Simulation summary

β-MoGe₂ (space group #139), -1% biaxial strain parallel to (001) / DFT (PBEsol) (remark: without LO-TO splitting) / ω_max(Γ) 265 1/cm
L12 Pd3Sn (space group Pm-3m), -0.5% uniaxial strain along [111] / DFT (PBE) (remark: without LO-TO splitting) / ω_max(Γ) 188 1/cm